Relaxed structures from a DFT study of interstitial H near the interface of GeO2 on Ge(110)

They can include metastable forms and reference structures, such as a clean host or a free molecule. Learned potentials proposed many of the starting structures, and made any amorphous part.

A periodic cell (Ge127H5O71, net moment 1 μB), relaxed in r2SCAN:
203
Lattice="11.3532 0 0 0 12.0419 0 -0.2367 0.3268 27.2834" pbc="T T T"
Ge 2.737 2.112 0.674
Ge 8.41 6.124 0.685
Ge 7.05 0.13 0.83
Ge 2.585 6.168 0.756
Ge 2.618 10.071 0.769
Ge 8.369 10.122 0.769
Ge 1.307 0.132 0.851
Ge 8.617 1.958 0.936
Ge 7.208 3.982 0.856
Ge 1.283 4.077 0.869
Ge 1.144 8.133 1.013
Ge 7.019 8.118 0.998
Ge 5.537 0.064 2.721
Ge 4.214 2.125 2.678
Ge 4.203 6.101 2.706
Ge 5.684 4.099 2.803
Ge 9.804 6.105 2.768
Ge 4.129 10.086 2.772
Ge 9.776 10.14 2.817
Ge 11.303 0.044 2.901
Ge 9.956 2.087 2.944
Ge 11.278 4.142 2.905
Ge 5.604 8.11 2.964
Ge 11.166 8.123 3.009
Ge 6.973 0.086 4.709
Ge 2.741 2.128 4.701
Ge 2.814 6.098 4.785
Ge 8.44 6.1 4.836
Ge 2.739 10.064 4.802
Ge 1.388 0.063 4.865
Ge 8.424 2.085 4.862
Ge 1.353 4.136 4.862
Ge 7.018 4.102 4.86
Ge 1.331 8.071 4.897
Ge 7.024 8.109 4.95
Ge 8.408 10.141 4.853
Ge 5.331 0.086 6.482
Ge 4.102 2.15 6.74
Ge 4.219 6.108 6.838
Ge 4.134 10.05 6.801
Ge 9.877 10.123 6.842
Ge -0.044 0.083 6.863
Ge 9.883 2.083 6.856
Ge -0.052 4.103 6.878
Ge 5.623 4.086 6.864
Ge 9.872 6.099 6.861
Ge 11.292 8.103 6.903
Ge 5.639 8.112 6.959
H 6.392 0.109 7.785
Ge 2.768 2.092 8.815
Ge 2.778 10.117 8.848
Ge 8.581 2.152 8.928
Ge 1.369 4.119 8.893
Ge 7.066 4.089 8.871
Ge 2.801 6.113 8.851
Ge 8.488 6.101 8.905
Ge 1.366 8.099 8.902
Ge 8.565 10.059 8.924
Ge 1.357 12.124 8.879
Ge 7.067 8.105 8.976
Ge 7.345 12.134 9.172
Ge 4.228 2.089 10.799
Ge 4.257 10.097 10.813
Ge 9.982 2.161 10.917
Ge 5.636 4.097 10.852
Ge 0.011 4.162 10.946
Ge 4.22 6.095 10.875
Ge 9.959 10.067 10.912
Ge -0.035 12.123 10.908
Ge 5.644 12.12 10.887
Ge 9.871 6.123 10.97
Ge 0.024 8.086 10.957
Ge 5.652 8.095 11
Ge 2.806 2.07 12.802
Ge 8.48 2.139 12.843
Ge 7.182 12.13 12.767
Ge 6.954 4.098 12.911
Ge 2.861 6.093 12.927
Ge 1.51 8.124 12.918
Ge 2.945 10.142 12.858
Ge 8.507 10.069 12.881
Ge 1.443 12.078 12.863
Ge 1.41 4.094 12.953
Ge 8.389 6.109 12.989
Ge 6.995 8.143 13.108
Ge 5.892 0.263 14.767
Ge 9.873 1.946 14.84
Ge 4.206 2.024 14.801
Ge -0.005 8.066 14.837
Ge -0.045 12.008 14.809
Ge 11.215 4.006 14.894
Ge 5.472 4.124 14.92
Ge 9.924 6.082 14.921
Ge 9.915 10.029 14.862
Ge 4.391 10.371 14.872
Ge 4.187 6.23 15.003
Ge 5.542 8.251 15.232
O 3.073 1.623 16.126
O 6.797 3.918 16.101
H 9.031 10.018 16.111
O 3.112 10.681 16.058
O 7.008 0.405 16.188
O 3.005 6.2 16.339
O 0.851 4.081 16.378
O 0.813 8.132 16.421
O 0.768 11.943 16.393
O 9.104 6.371 16.491
Ge 8.482 1.248 16.723
Ge 2.466 12.144 16.751
O 6.164 8.148 16.913
Ge 2.046 7.293 17.302
H 6.315 11.452 17.283
O 5.598 10.873 17.626
O 11.144 1.925 17.778
Ge 6.941 3.708 17.83
O 9.23 12.067 17.788
Ge 0.25 3.584 17.942
O 8.064 2.399 17.989
O 2.971 8.545 18.08
Ge 9.158 5.837 18.153
Ge 6.113 9.334 18.232
O 10.262 4.544 18.485
O 7.566 5.179 18.523
O 2.757 12.248 18.458
O 5.441 3.204 18.574
O 1.308 6.335 18.562
Ge 10.44 0.72 18.846
O 7.736 9.317 18.891
O 1.552 3.599 19.088
O 9.501 7.142 19.272
O 0.16 11.504 19.4
O 3.838 5.294 19.451
Ge 2.098 5.167 19.609
O 5.104 9.064 19.632
Ge 3.389 8.871 19.747
Ge 1.843 11.698 19.838
Ge 4.802 3.95 20.019
Ge 8.28 8.131 20.047
O 9.941 1.659 20.22
O 2.464 10.184 20.421
O 6.933 7.102 20.454
O 3.146 7.6 20.905
O 3.675 3.068 20.996
O 6.176 4.359 21.004
O 1.946 0.827 21.122
O 1.507 5.404 21.228
O 7.549 0.656 21.266
O 8.792 8.945 21.515
O 4.681 0.481 21.586
Ge 8.993 1.56 21.657
Ge 6.678 5.888 21.652
Ge 3.346 1.579 21.83
Ge 1.966 6.908 21.974
O 8.603 3.178 22.106
O 0.541 7.898 22.16
O 6.277 10.356 22.184
Ge 6.236 12.11 22.255
O 5.319 6.483 22.59
O 8.07 5.716 22.706
Ge 7.702 9.515 22.782
O 9.984 0.971 22.965
O -0.025 10.524 22.998
O 2.875 1.869 23.488
Ge 8.594 4.229 23.482
O 2.665 6.474 23.516
Ge 0.211 8.899 23.545
O 8.512 10.738 23.702
Ge 10.076 11.484 23.761
O 6.393 0.76 23.856
O 7.188 8.253 23.851
Ge 5.703 7.354 24.041
O 10.183 4.482 24.159
O 4.545 3.883 24.336
O 10.106 8.36 24.39
O 4.403 8.425 24.552
Ge 3.044 3.072 24.748
O 7.422 3.752 24.695
O 1.534 8.741 24.711
O 1.737 4.246 24.803
H 3.986 12.292 24.931
Ge 2.011 7.055 25.015
O 0.194 2.122 25.169
Ge 0.056 3.878 25.245
Ge 5.458 12.208 25.23
Ge 5.91 4.455 25.253
O 6.057 6.193 25.287
O 10.472 11.621 25.445
O 0.414 6.368 25.453
O 5.963 10.54 25.559
Ge 10.404 7.434 25.852
Ge 4.721 9.388 25.992
O 3.212 2.284 26.31
Ge 10.839 1.037 26.363
O 9.028 6.519 26.38
O 3.054 6.749 26.377
O 3.338 10.305 26.537
O 5.981 1.041 26.64
O 9.319 1.849 26.759
H 9.028 10.39 26.824
O 5.677 4.054 26.928
O 11.078 4.238 26.941
O 10.883 8.518 27.137
O 5.347 8.331 27.21

A periodic cell (Ge127H5O71, charge -1), relaxed in r2SCAN:
203
Lattice="11.3532 0 0 0 12.0419 0 -0.2367 0.3268 27.2834" pbc="T T T"
Ge 2.765 2.116 0.69
Ge 8.463 6.131 0.735
Ge 2.601 6.166 0.761
Ge 2.654 10.08 0.803
Ge 8.39 10.115 0.774
Ge 1.336 0.139 0.857
Ge 7.079 0.126 0.903
Ge 8.649 1.956 0.946
Ge 7.249 3.985 0.873
Ge 1.304 4.077 0.88
Ge 1.179 8.142 1.04
Ge 7.041 8.11 1.034
Ge 4.237 2.127 2.7
Ge 4.222 6.087 2.699
Ge 5.569 0.083 2.809
Ge 5.716 4.095 2.815
Ge 9.868 6.102 2.814
Ge 4.165 10.104 2.802
Ge 9.822 10.16 2.797
Ge 0.008 0.052 2.925
Ge -0.019 4.123 2.938
Ge 9.991 2.082 2.95
Ge 5.597 8.098 2.977
Ge 11.216 8.143 3.045
Ge 7.003 0.125 4.812
Ge 2.807 2.087 4.753
Ge 2.84 6.093 4.784
Ge 2.805 10.133 4.847
Ge 8.389 10.168 4.771
Ge 1.378 0.075 4.945
Ge 8.474 2.1 4.88
Ge 1.415 4.102 4.903
Ge 7.055 4.108 4.869
Ge 8.464 6.114 4.853
Ge 1.425 8.107 4.918
Ge 7.033 8.12 4.945
Ge 5.625 0.095 6.84
Ge 9.95 2.004 6.85
Ge 4.203 2.099 6.802
Ge 4.231 6.117 6.838
Ge 9.561 9.648 6.849
Ge -0.053 4.054 6.876
Ge 5.637 4.102 6.865
Ge 9.918 6.072 6.863
Ge 0.035 8.036 6.909
H 8.61 8.296 6.855
Ge 4.219 10.112 6.859
Ge 11.175 11.895 6.857
Ge 5.646 8.12 6.96
Ge 7.064 0.127 8.832
Ge 2.766 2.083 8.813
Ge 8.507 2.114 8.83
Ge 1.325 12.129 8.804
Ge 1.373 4.108 8.876
Ge 7.079 4.111 8.86
Ge 2.81 6.1 8.855
Ge 8.496 6.123 8.892
Ge 1.409 8.106 8.911
Ge 2.783 10.145 8.855
Ge 8.432 10.145 8.947
Ge 7.054 8.111 8.987
Ge 4.203 2.096 10.803
Ge 9.916 2.125 10.844
Ge 5.633 4.092 10.838
Ge 4.245 10.106 10.817
Ge 5.622 12.136 10.799
Ge -0.035 4.133 10.897
Ge 4.207 6.08 10.884
Ge -0.025 8.116 10.908
Ge 9.911 10.12 10.885
Ge -0.032 12.135 10.864
Ge 9.861 6.119 10.956
Ge 5.621 8.084 10.994
Ge 7.16 12.135 12.692
Ge 2.784 2.078 12.802
Ge 8.47 2.135 12.809
Ge 2.908 10.151 12.841
Ge 1.416 12.09 12.84
Ge 1.355 4.079 12.922
Ge 6.951 4.099 12.892
Ge 2.795 6.094 12.897
Ge 1.457 8.143 12.882
Ge 8.49 10.08 12.873
Ge 8.377 6.115 12.978
Ge 6.978 8.146 13.089
Ge 5.865 0.26 14.696
Ge 9.863 1.945 14.807
Ge 4.195 2.034 14.791
Ge -0.03 8.072 14.823
Ge 4.361 10.371 14.842
Ge -0.052 12.008 14.794
Ge 11.188 4.012 14.879
Ge 5.454 4.139 14.887
Ge 9.899 6.088 14.918
Ge 9.892 10.038 14.859
Ge 4.146 6.236 14.965
Ge 5.519 8.256 15.199
O 7.024 0.354 16.095
O 3.091 1.632 16.142
O 6.764 3.968 16.096
H 9.017 10.027 16.112
O 3.136 10.687 16.085
O 3.011 6.2 16.346
O 0.841 4.077 16.358
O 0.809 8.133 16.401
O 0.773 11.949 16.376
O 9.086 6.372 16.497
Ge 8.464 1.233 16.672
Ge 2.467 12.152 16.747
O 6.127 8.167 16.891
H 6.332 11.446 17.221
Ge 2.035 7.295 17.288
O 5.624 10.916 17.651
O 11.14 1.924 17.767
Ge 6.917 3.703 17.812
O 9.219 12.065 17.753
O 8.012 2.369 17.941
Ge 0.248 3.584 17.923
O 2.947 8.55 18.078
Ge 9.147 5.825 18.152
Ge 6.099 9.35 18.212
O 2.735 0.221 18.461
O 10.259 4.537 18.476
O 7.566 5.15 18.535
O 5.426 3.203 18.578
O 1.299 6.337 18.553
Ge 10.416 0.722 18.822
O 7.724 9.298 18.87
O 1.548 3.603 19.074
O 9.485 7.126 19.28
O 0.137 11.516 19.402
O 3.832 5.296 19.46
Ge 2.09 5.171 19.6
O 5.089 9.084 19.616
Ge 3.375 8.88 19.74
Ge 1.823 11.707 19.837
Ge 4.794 3.948 20.024
Ge 8.26 8.123 20.037
O 9.889 1.659 20.185
O 6.914 7.092 20.445
O 2.444 10.189 20.413
O 3.141 7.612 20.904
O 3.664 3.059 20.991
O 6.163 4.351 21.019
O 1.938 0.824 21.133
O 1.502 5.411 21.22
O 7.524 0.688 21.313
O 8.772 8.95 21.498
O 4.674 0.483 21.632
Ge 8.992 1.568 21.655
Ge 6.674 5.884 21.654
Ge 3.336 1.58 21.845
Ge 1.965 6.911 21.973
O 8.648 3.198 22.096
O 0.536 7.894 22.166
O 6.272 10.372 22.21
Ge 6.228 12.124 22.314
O 5.324 6.491 22.595
O 8.076 5.721 22.697
Ge 7.704 9.525 22.781
O 10.012 0.97 22.935
O -0.012 10.523 22.988
O 2.869 1.886 23.499
Ge 8.613 4.241 23.479
O 2.667 6.475 23.512
Ge 0.224 8.904 23.551
O 8.527 10.755 23.681
O 7.206 8.255 23.847
Ge 10.096 11.492 23.751
O 6.38 0.766 23.918
Ge 5.724 7.354 24.049
O 10.195 4.5 24.169
O 4.558 3.894 24.346
O 10.123 8.38 24.41
O 4.423 8.419 24.561
O 7.434 3.738 24.673
O 1.561 8.749 24.699
Ge 3.055 3.086 24.761
O 1.746 4.258 24.811
Ge 2.027 7.062 25.018
H 3.98 12.284 24.976
O 0.198 2.13 25.165
Ge 0.066 3.885 25.258
Ge 5.935 4.451 25.258
O 6.099 6.186 25.278
Ge 5.448 12.199 25.294
O 10.496 11.629 25.432
O 0.428 6.386 25.459
O 5.979 10.531 25.566
Ge 10.429 7.459 25.877
Ge 4.753 9.365 26.013
O 3.233 2.296 26.316
Ge 10.86 1.038 26.368
O 9.055 6.548 26.409
O 3.071 6.753 26.377
O 3.372 10.276 26.567
O 5.933 1.002 26.736
O 9.33 1.835 26.755
H 8.998 10.394 26.792
O 5.722 4.054 26.933
O 11.092 4.24 26.951
O 10.929 8.55 27.146
O 5.417 8.283 27.183

A periodic cell (Ge127H5O71, charge +1), relaxed in HSE06:
203
Lattice="11.3532 0 0 0 12.0419 0 -0.2367 0.3268 27.2834" pbc="T T T"
Ge 2.764 2.112 0.677
Ge 8.46 6.132 0.723
Ge 2.602 6.173 0.749
Ge 1.323 0.141 0.829
Ge 2.643 10.084 0.785
Ge 8.383 10.127 0.779
Ge 7.068 0.128 0.9
Ge 8.631 1.961 0.939
Ge 7.243 3.992 0.852
Ge 1.312 4.076 0.868
Ge 1.177 8.145 1.028
Ge 7.046 8.114 1.003
Ge 4.238 2.124 2.69
Ge 4.22 6.1 2.693
Ge 5.575 0.077 2.818
Ge 5.704 4.102 2.79
Ge 9.866 6.107 2.801
Ge 4.154 10.112 2.789
Ge 9.806 10.15 2.813
Ge 11.326 0.059 2.883
Ge 9.973 2.09 2.935
Ge 11.319 4.121 2.911
Ge 5.61 8.119 2.951
Ge 11.207 8.147 3.027
Ge 2.813 2.105 4.74
Ge 2.789 6.085 4.74
Ge 7.006 0.102 4.822
Ge 7.032 4.096 4.85
Ge 8.469 6.078 4.84
Ge 2.765 10.124 4.813
Ge 1.387 0.091 4.858
Ge 8.46 2.093 4.858
Ge 1.383 4.096 4.875
Ge 1.377 8.102 4.917
Ge 7.102 8.117 4.891
Ge 8.451 10.17 4.851
Ge 5.416 8.116 6.623
Ge 5.63 0.111 6.835
Ge 4.191 2.101 6.799
Ge 4.148 6.041 6.797
Ge 9.904 10.12 6.834
Ge 4.152 10.188 6.828
Ge -0.034 0.095 6.862
Ge 9.892 2.096 6.854
Ge -0.032 4.101 6.881
Ge 5.639 4.093 6.854
Ge 9.901 6.104 6.855
Ge -0.038 8.107 6.904
H 6.094 8.066 8.144
Ge 2.781 2.098 8.82
Ge 7.056 12.146 8.83
Ge 8.494 2.101 8.858
Ge 1.376 4.116 8.894
Ge 7.05 4.09 8.869
Ge 8.547 6.04 8.918
Ge 2.8 6.119 8.859
Ge 1.364 8.101 8.904
Ge 2.781 10.108 8.863
Ge 8.53 10.178 8.873
Ge 1.368 12.127 8.877
Ge 7.3 8.103 9.299
Ge 4.214 2.09 10.808
Ge 4.254 10.109 10.826
Ge 5.637 12.128 10.807
Ge 9.915 2.127 10.862
Ge -0.014 4.117 10.922
Ge 5.633 4.09 10.857
Ge 4.222 6.087 10.877
Ge -0.011 8.111 10.933
Ge 9.927 10.11 10.89
Ge -0.037 12.137 10.895
Ge 9.892 6.105 10.995
Ge 5.632 8.099 11.113
Ge 7.168 12.128 12.7
Ge 2.8 2.065 12.808
Ge 8.47 2.131 12.825
Ge 1.381 4.069 12.937
Ge 6.952 4.094 12.912
Ge 2.807 6.095 12.893
Ge 1.471 8.141 12.901
Ge 2.93 10.14 12.862
Ge 8.505 10.082 12.882
Ge 1.433 12.08 12.85
Ge 8.389 6.099 12.999
Ge 7.012 8.143 13.174
Ge 5.88 0.253 14.709
Ge 9.864 1.944 14.82
Ge 4.21 2.023 14.798
Ge -0.02 8.069 14.842
Ge -0.04 12.02 14.799
Ge 11.206 3.998 14.89
Ge 5.451 4.132 14.903
Ge 9.921 6.076 14.929
Ge 9.917 10.043 14.866
Ge 4.383 10.366 14.875
Ge 4.145 6.225 14.968
Ge 5.517 8.237 15.241
O 7.04 0.358 16.085
O 3.12 1.619 16.141
O 6.741 3.971 16.109
H 9.021 10.032 16.105
O 3.116 10.698 16.053
O 2.986 6.209 16.309
O 0.842 4.043 16.363
O 0.821 8.123 16.403
O 0.792 11.987 16.362
O 9.087 6.347 16.48
Ge 8.469 1.226 16.686
Ge 2.478 12.156 16.755
O 6.119 8.123 16.912
H 6.343 11.409 17.208
Ge 2.037 7.282 17.299
O 5.618 10.847 17.546
O 9.223 12.06 17.749
O 11.1 1.928 17.766
Ge 6.914 3.702 17.822
O 8.01 2.372 17.925
Ge 0.239 3.572 17.931
Ge 9.147 5.827 18.144
O 2.963 8.52 18.081
Ge 6.099 9.325 18.215
O 10.265 4.551 18.449
O 7.575 5.147 18.519
O 1.309 6.31 18.541
O 2.743 12.247 18.46
O 5.435 3.202 18.59
Ge 10.415 0.711 18.825
O 7.721 9.303 18.856
O 1.525 3.593 19.086
O 9.488 7.146 19.239
O 0.153 11.523 19.387
O 3.815 5.266 19.459
Ge 2.08 5.153 19.607
O 5.083 9.098 19.609
Ge 3.376 8.872 19.74
Ge 1.83 11.701 19.838
Ge 4.792 3.939 20.031
Ge 8.276 8.134 20.018
O 9.877 1.632 20.183
O 6.943 7.093 20.42
O 2.442 10.179 20.391
O 3.132 7.604 20.894
O 3.679 3.044 21.001
O 6.157 4.371 21.01
O 1.951 0.813 21.13
O 1.495 5.416 21.218
O 7.512 0.735 21.343
O 8.772 8.959 21.476
Ge 6.68 5.899 21.63
O 4.672 0.483 21.666
Ge 8.999 1.58 21.658
Ge 3.334 1.573 21.852
Ge 1.966 6.909 21.968
O 8.704 3.217 22.092
O 0.555 7.904 22.177
O 6.296 10.39 22.201
Ge 6.23 12.134 22.323
O 5.345 6.519 22.576
O 8.074 5.731 22.676
Ge 7.717 9.534 22.76
O 10.013 0.962 22.925
O 0.014 10.531 23.022
O 2.874 1.888 23.504
Ge 8.625 4.265 23.458
O 2.66 6.477 23.509
Ge 0.242 8.908 23.556
O 8.551 10.74 23.67
Ge 10.102 11.494 23.744
O 7.21 8.277 23.831
O 6.377 0.742 23.94
Ge 5.741 7.368 24.028
O 10.186 4.526 24.19
O 4.555 3.899 24.355
O 10.149 8.371 24.415
O 7.434 3.76 24.637
O 4.443 8.42 24.567
O 1.562 8.735 24.714
Ge 3.058 3.09 24.753
O 1.748 4.253 24.816
Ge 2.031 7.054 25.013
H 3.973 12.272 24.997
O 0.181 2.146 25.16
Ge 0.067 3.897 25.244
Ge 5.944 4.465 25.229
O 6.099 6.196 25.255
Ge 5.444 12.191 25.305
O 10.465 11.646 25.433
O 0.444 6.387 25.491
O 5.972 10.533 25.618
Ge 10.443 7.459 25.875
Ge 4.745 9.361 26.012
Ge 10.845 1.051 26.344
O 3.224 2.314 26.317
O 9.077 6.555 26.434
O 3.066 6.754 26.382
O 3.363 10.262 26.572
O 5.906 0.988 26.759
O 9.336 1.842 26.783
H 9.044 10.42 26.834
O 5.744 4.071 26.906
O 11.116 4.233 26.946
O 5.388 8.303 27.215
O 10.927 8.543 27.155

A periodic cell (Ge127H5O71, net moment 1 μB), relaxed in HSE06:
203
Lattice="11.3532 0 0 0 12.0419 0 -0.2367 0.3268 27.2834" pbc="T T T"
Ge 2.746 2.11 0.689
Ge 8.444 6.129 0.731
Ge 1.305 0.139 0.84
Ge 2.586 6.168 0.755
Ge 2.628 10.081 0.787
Ge 8.37 10.121 0.786
Ge 7.047 0.12 0.903
Ge 8.606 1.954 0.936
Ge 7.224 3.989 0.858
Ge 1.291 4.074 0.879
Ge 1.16 8.141 1.032
Ge 7.024 8.109 0.983
Ge 4.223 2.12 2.7
Ge 4.202 6.096 2.696
Ge 5.559 0.071 2.825
Ge 5.689 4.098 2.8
Ge 9.842 6.105 2.811
Ge 4.136 10.107 2.789
Ge 9.782 10.144 2.827
Ge 11.296 0.058 2.887
Ge 9.94 2.084 2.932
Ge 11.287 4.112 2.914
Ge 5.595 8.114 2.922
Ge 11.188 8.142 3.031
Ge 2.793 2.1 4.748
Ge 2.765 6.07 4.739
Ge 6.993 0.093 4.831
Ge 8.437 6.1 4.848
Ge 2.742 10.13 4.811
Ge 1.363 0.09 4.855
Ge 8.441 2.09 4.865
Ge 1.357 4.089 4.87
Ge 7.021 4.1 4.86
Ge 1.365 8.098 4.916
Ge 7.03 8.115 4.879
Ge 8.419 10.145 4.861
Ge 5.413 8.108 6.67
Ge 5.607 0.092 6.837
Ge 4.192 2.1 6.799
Ge 4.133 6.06 6.772
Ge 9.885 10.112 6.845
Ge 4.138 10.162 6.802
Ge -0.048 0.087 6.867
Ge 9.885 2.094 6.858
Ge -0.047 4.106 6.885
Ge 5.62 4.106 6.859
Ge 9.88 6.109 6.866
Ge -0.048 8.105 6.906
H 6.244 8.087 8.082
Ge 2.779 2.1 8.816
Ge 2.805 6.12 8.847
Ge 2.786 10.107 8.85
Ge 7.064 12.132 8.819
Ge 8.484 2.102 8.86
Ge 1.378 4.119 8.894
Ge 7.058 4.107 8.862
Ge 1.366 8.102 8.903
Ge 8.548 10.17 8.909
Ge 1.373 12.126 8.877
Ge 8.563 6.052 8.955
Ge 7.387 8.108 9.421
Ge 4.224 2.094 10.803
Ge 5.638 4.097 10.848
Ge 4.264 10.101 10.816
Ge 5.641 12.127 10.795
Ge 9.928 2.133 10.856
Ge 0.008 4.114 10.936
Ge 4.234 6.1 10.868
Ge -0.013 8.115 10.93
Ge 9.952 10.133 10.897
Ge -0.012 12.152 10.907
Ge 9.912 6.094 11.002
Ge 5.659 8.103 11.119
Ge 7.173 12.128 12.69
Ge 2.836 2.072 12.82
Ge 8.475 2.133 12.813
Ge 1.411 4.064 12.943
Ge 6.961 4.1 12.904
Ge 2.824 6.1 12.89
Ge 1.478 8.141 12.89
Ge 2.933 10.145 12.85
Ge 8.514 10.082 12.873
Ge 1.46 12.1 12.852
Ge 8.396 6.108 12.993
Ge 7.016 8.149 13.187
Ge 5.887 0.244 14.7
Ge 9.874 1.942 14.804
Ge 4.239 2.03 14.808
Ge -0.012 8.069 14.831
Ge -0.022 12.021 14.791
Ge 11.216 4.001 14.88
Ge 5.465 4.147 14.898
Ge 9.925 6.077 14.923
Ge 9.928 10.048 14.855
Ge 4.381 10.36 14.859
Ge 4.161 6.245 14.967
Ge 5.547 8.251 15.258
O 7.053 0.335 16.076
O 6.754 4.005 16.112
H 9.048 10.039 16.106
O 3.143 10.701 16.071
O 3.146 1.626 16.153
O 3.007 6.214 16.319
O 0.84 4.051 16.366
O 0.829 8.124 16.398
O 0.808 12 16.359
O 9.107 6.34 16.49
Ge 8.476 1.22 16.668
Ge 2.495 12.162 16.753
O 6.112 8.165 16.948
H 6.347 11.436 17.225
Ge 2.047 7.288 17.293
O 5.632 10.91 17.635
O 9.226 12.06 17.744
O 11.103 1.932 17.774
Ge 6.924 3.704 17.816
O 8.009 2.365 17.909
Ge 0.245 3.576 17.932
O 2.958 8.53 18.089
Ge 9.16 5.826 18.152
Ge 6.097 9.363 18.247
O 10.285 4.559 18.48
O 7.593 5.136 18.535
O 1.319 6.317 18.54
O 2.739 12.252 18.464
O 5.444 3.205 18.587
Ge 10.409 0.714 18.823
O 7.719 9.323 18.893
O 1.541 3.595 19.078
O 9.486 7.15 19.247
O 0.143 11.525 19.391
O 3.823 5.269 19.469
Ge 2.086 5.157 19.601
O 5.073 9.111 19.635
Ge 3.367 8.878 19.747
Ge 1.821 11.705 19.835
Ge 4.796 3.935 20.028
Ge 8.273 8.132 20.029
O 9.863 1.63 20.182
O 6.938 7.089 20.421
O 2.426 10.183 20.397
O 3.117 7.609 20.9
O 3.685 3.036 20.998
O 6.157 4.364 21.015
O 1.939 0.818 21.128
O 1.492 5.412 21.211
O 7.497 0.733 21.342
O 8.767 8.943 21.498
Ge 6.673 5.896 21.631
O 4.655 0.469 21.669
Ge 8.986 1.575 21.657
Ge 3.325 1.571 21.851
Ge 1.951 6.904 21.968
O 8.691 3.211 22.095
O 0.534 7.892 22.175
O 6.289 10.386 22.201
Ge 6.217 12.129 22.324
O 5.332 6.516 22.567
O 8.065 5.726 22.679
Ge 7.705 9.527 22.773
O 10 0.952 22.921
O -0.009 10.519 23.02
O 2.857 1.887 23.5
Ge 8.609 4.258 23.462
O 2.642 6.469 23.508
Ge 0.219 8.896 23.555
O 8.534 10.738 23.68
Ge 10.089 11.489 23.749
O 7.187 8.271 23.837
O 6.359 0.747 23.936
Ge 5.716 7.362 24.025
O 10.171 4.517 24.189
O 4.538 3.887 24.354
O 10.127 8.361 24.414
O 4.413 8.417 24.545
O 7.415 3.751 24.634
O 1.543 8.726 24.706
Ge 3.038 3.083 24.757
O 1.73 4.247 24.808
Ge 2.012 7.046 25.013
H 3.95 12.282 24.985
O 0.162 2.141 25.16
Ge 0.052 3.892 25.248
Ge 5.925 4.456 25.231
O 6.078 6.185 25.244
Ge 5.42 12.195 25.299
O 10.46 11.644 25.433
O 0.422 6.379 25.478
O 5.943 10.533 25.58
Ge 10.425 7.45 25.877
Ge 4.723 9.36 25.992
O 3.2 2.311 26.32
Ge 10.831 1.049 26.352
O 9.062 6.543 26.436
O 3.044 6.747 26.38
O 3.347 10.258 26.567
O 5.882 0.977 26.758
O 9.316 1.839 26.777
H 9.033 10.43 26.842
O 5.725 4.068 26.907
O 11.1 4.23 26.946
O 10.919 8.539 27.145
O 5.397 8.283 27.155
